Calculated properties

Ge3Si3N8 in No. 146; DFT (PBE) (remark: doubtful); directionally averaged hole effective mass (harmonic mean) 1.536 m0
SnSi2O6 in C222, at 12 GPa; DFT-LDA; directionally averaged hole effective mass (harmonic mean) 1.181 m0
YSc2In2N5 in No. 1; DFT (PBEsol); directionally averaged hole effective mass (harmonic mean) 0.809 m0; Hill-averaged shear modulus GH 108.8 GPa; E_VRH 273.0 GPa; largest normal-mode wavenumber at the simulation cell's Brillouin-zone center 607.8 cm⁻¹; energy relative to the ordered C2/m structure 6.359 meV per atom; Voigt-Reuss-Hill Poisson ratio ν_VRH 0.255
VOCl3 in No. 136, external pressure of 1.5 GPa; r2SCAN+D3(BJ) (remark: doubtful); directionally averaged hole effective mass (harmonic mean) 1.240 m0
HfZrTi2O8 in No. 8; r2SCAN meta-GGA (remark: doubtful); directionally averaged hole effective mass (harmonic mean) 5.105 m0
MgZn3O4 in No. 25, (001) in-plane biaxial strain of +0.75%; BLYP+D3 (remark: doubtful); directionally averaged hole effective mass (harmonic mean) 0.640 m0
CsAgF2 in No. 166; DFT-LDA (remark: doubtful); directionally averaged hole effective mass (harmonic mean) 2.578 m0
Mg2Pd3O8 in No. 186, [1-100], [0001] shear strain component = +3.38%; r2SCAN+rVV10 (remark: doubtful: the k-points may have missed a band edge, or a crossing of bands); directionally averaged hole effective mass (harmonic mean) 4.218 m0
Ca2TiSiO6 in No. 123, +1% uniaxial deformation along [110]; LAK; directionally averaged hole effective mass (harmonic mean) 1.148 m0; energy relative to the unstrained structure 1.035 meV per atom; axial stress under uniaxial loading (tensile positive) 3.357 GPa
NaLi3H8N4 in C2, at 1.5 GPa; DFT (PBEsol) (remark: doubtful); directionally averaged hole effective mass (harmonic mean) 3.045 m0
Pb2TiHfO6 in P4/mmm; mBJ; directionally averaged hole effective mass (harmonic mean) 0.547 m0
Ga5AlN6 in No. 156; PBEsol+D3(BJ); directionally averaged hole effective mass (harmonic mean) 0.514 m0
Na2SiO3 in Cmc21, -2.4% biaxial strain in the (010) plane; GLLB-SC (remark: doubtful); directionally averaged hole effective mass (harmonic mean) 3.540 m0
MgCdS2 in No. 166, -2.4% uniaxial deformation along [11-20]; DFT (PBE); directionally averaged hole effective mass (harmonic mean) 0.732 m0; energy relative to the unstrained structure 4.008 meV per atom; axial stress under uniaxial loading (tensile positive) -2.679 GPa
W3MoSSe7 in No. 156; optB88-vdW; directionally averaged hole effective mass (harmonic mean) 1.008 m0
ScGaB2N4 in No. 111, +1.6% uniaxial deformation along [110]; SCAN; directionally averaged hole effective mass (harmonic mean) 1.258 m0; energy relative to the unstrained structure 2.015 meV per atom; axial stress under uniaxial loading (tensile positive) 4.710 GPa